compound	symmetry	system	theory	remark	result
In₃Al₃P₂As₄	P3m1	+1.5% (0001) biaxial strain	PBEsol+D3(BJ)	-	hole effective mass (harmonic mean over directions) 0.153 mₑ
Sr6TeS4Se	C2/m	-	r2SCAN	-	hole effective mass (harmonic mean over directions) 0.546 mₑ
tin dioxide	Ama2	-	r2SCAN	doubtful	hole effective mass (harmonic mean over directions) 2.647 mₑ
Hf₃Br₂Cl₄	P3m1	-0.75% (0001) biaxial strain	r2SCAN+D3(BJ)	-	hole effective mass (harmonic mean over directions) 0.561 mₑ; strain energy E_s 1.650 meV per atom; mean in-plane stress (negative in compression) -1.417 GPa
hexagonal beryllium nitride	-	+1.5% (0001) biaxial strain	PBEsol	-	hole effective mass (harmonic mean over directions) 0.777 mₑ; strain energy E_s 4.921 meV per atom; mean in-plane stress (negative in compression) 8.067 GPa
SrSiTaVO₈	P3	-	mBEEF	doubtful	hole effective mass (harmonic mean over directions) 2.154 mₑ
Y2S3	Fddd	-1% biaxial strain in the (001) plane	r2SCAN	-	hole effective mass (harmonic mean over directions) 0.783 mₑ; strain energy E_s 1.856 meV per atom; mean in-plane stress (negative in compression) -1.088 GPa
γ-selenium dioxide	-	-	rev-vdW-DF2	-	hole effective mass (harmonic mean over directions) 2.742 mₑ
CS2	P42/mnm	at 2 GPa	HLE16	doubtful	hole effective mass (harmonic mean over directions) 1.075 mₑ
HfO2	Pa-3	on the lattice of PtO2	WC	-	hole effective mass (harmonic mean over directions) 0.926 mₑ
Al₂In₆P₂Sb₅As	Cm	-	r2SCAN	-	hole effective mass (harmonic mean over directions) 0.107 mₑ
YGaBr₆	Fm-3m	-	LAK	doubtful	hole effective mass (harmonic mean over directions) 1.255 mₑ
BeAg₂GeTe₃S	P1	-	r2SCAN	-	hole effective mass (harmonic mean over directions) 0.238 mₑ; median ħω of optical transitions 3.798 eV
C6H4F4Br2Bi2	P-1	-	rVV10	-	hole effective mass (harmonic mean over directions) 1.411 mₑ; Hill shear modulus 4.14 GPa; Young's modulus E in the Hill approximation 11.01 GPa; Poisson's ratio ν_H in the Hill approximation 0.330
chloroaniline	P2₁/m	-	rVV10	doubtful	hole effective mass (harmonic mean over directions) 5.933 mₑ
Sr3AsClBr2	P4/mmm	-1% biaxial strain in the (001) plane	PBEsol	-	hole effective mass (harmonic mean over directions) 0.345 mₑ; strain energy E_s 1.885 meV per atom; mean in-plane stress (negative in compression) -0.972 GPa